## NiCu3 in Pm-3m
r2SCAN results
formation enthalpy: 0.03 eV atom⁻¹